At the r²SCAN level, Ga₃PAs₂ in P3m1 ([0001] axis strained uniaxially by +1.5%) shows a mean transverse strain of -0.239 %. At the PET-MAD-S 1.6+D3(BJ) (machine-learned potential) level, Cu₄Zn₂Sn₂Se₇S in P1 shows a transverse speed of sound in a polycrystal of 2.080 km/s and an elastic Debye temperature of 246.6 K. At the r²SCAN level, Ga₄NSbPAs in I4̄ shows an energy of formation of -0.27 eV/atom. According to mBJ, AgMg2AlSe4 in I-42m has a mean electron mass of 0.24 m_e. At the LDA level, TiPdPtIn in F4̄3m shows a density of states within about 0.2 eV of the Fermi level of 0.788 states/eV per atom and a mean Fermi velocity of 3.081 10⁵ m/s. According to HSE06, ordered Cd₀.₆Hg₀.₄S in R3m ([0001] axis strained uniaxially by -2%) has a calculated band gap of 1.14 eV. At the HSE06 level, β-Co₂As₂O₇ (external pressure of 5 GPa) shows a lattice constant a of 6.472 Å, a lattice constant b of 8.409 Å, a lattice constant c of 4.750 Å, a density of 4.981 g/cm³, a mean distance to the nearest neighbour of 1.739 Å and a change in volume of -3.814 %. According to PET-OMAD-S (machine-learned potential), GeSi₅C₆ in C222 has a shear modulus (Hill average) of 167.4 GPa, a Young's modulus (Hill average) of 395.6 GPa, a Poisson's ratio (Hill average) of 0.181, a Vickers hardness (empirical estimate) of 25.28 GPa, a longitudinal speed of sound in a polycrystal of 10.75 km/s and a transverse speed of sound in a polycrystal of 6.703 km/s. At the r²SCAN level, MgTiCuZn in F4̄3m (+2% equibiaxial strain in (110)) (remark: without LO-TO splitting) shows a top optical phonon of 293 cm-1. According to optPBE-vdW, PbSe₂ in I4/mcm ([100] axis strained uniaxially by +1.5%) has an energy relative to the unstrained cell of 0.459 meV/atom and a uniaxial stress, positive in tension of 0.319 GPa. According to GGA-PBEsol, Mo₆GeSi₂ in P6̄2m has a density of states within about 0.2 eV of the Fermi level of 0.586 states/eV per atom. At the GGA-PBEsol level, wurtzite BeTe shows a lowest optical phonon at the zone centre (negative if imaginary) of 65.54 cm⁻¹, a mean lattice thermal conductivity at 300 K of 68.10 W/(m K), a lattice thermal conductivity across the c axis at 300 K of 69.21 W/(m K), a lattice thermal conductivity along the c axis at 300 K of 65.87 W/(m K) and a mean lattice thermal conductivity at 300 K with a single isotope of each element of 133.4 W/(m K). At the r²SCAN level, Zn3Al2Se6 in R3 shows an energy of formation of -0.92 eV/atom. At the LAK level, WRh₃ in P6₃/mmc shows a density of states within about 0.4 eV of the Fermi level of 0.673 states/eV per atom. At the MACE-MPA-0 (machine-learned potential) level, AgCdAsS₄ in I4̄ shows an elastic constant C44 of 15.84 GPa, a Poisson's ratio (Hill average) of 0.257, a longitudinal speed of sound in a polycrystal of 3.241 km/s, a transverse speed of sound in a polycrystal of 1.854 km/s and an elastic Debye temperature of 211.6 K. According to LDA, MgPbHg2S4 in Cm (remark: doubtful: it includes the strain energy of another functional's geometry) has an energy of formation of -0.64 eV/atom.